* perovskite BiInO3 (Pna2_1): r²SCAN distance from O to its farthest first-shell neighbor 2.527 Å
* CO2 (Pnma), at a pressure of 1 GPa: HSE06+D3 distance from O to its farthest first-shell neighbor 1.162 Å, relative volume variation -9.716 %